DFT results

At the PBEsol level, K2O6ICl (Pm) shows a mean distance from Cl to its 3 nearest neighbours of 1.501 Å.